At the HSE level, Li₃Pt₃Ca₅Sr (Cm) (under 2 GPa pressure) (remark: doubtful: the average over energy may be far from the value at the Fermi level itself, and can even change the other way) shows a density of states within about 0.4 eV of the Fermi level of 0.454 states/eV per atom.
According to TM, PbHfSn₂O₆ (R3) (remark: doubtful: it includes the strain energy of another functional's geometry) has an energy of formation of -1.82 eV/atom.
According to MACE-MPA-0 (machine-learned potential), Cd₅MgS₄Te₂ (P3m1) has a shear modulus (Hill average) of 13.64 GPa, a Young's modulus (Hill average) of 36.90 GPa, an elastic constant C11 of 59.14 GPa, an elastic constant C12 of 34.41 GPa, an elastic constant C13 of 28.63 GPa and an elastic constant C33 of 74.69 GPa.
According to GGA-PBEsol, La₂Mg₂Sb₂P (I4/mmm) has a bulk modulus of 57 GPa.
According to r²SCAN, MgLi₂Si (F4̄3m) has a volume of 15.9 Å³/atom.
According to GGA-PBEsol, Nb2MoNi (Fm-3m) (on the lattice of Nb2MoRu) has a theoretical band gap of 0.00 eV.
According to PBEsol+DMFT, Mn2S3 (R-3c) (-1.5% biaxial strain in the (0001) plane) has a theoretical band gap of 0.00 eV.
At the HSE level, Sc8Te3Se9 (C2) shows an energy of formation of -1.83 eV/atom.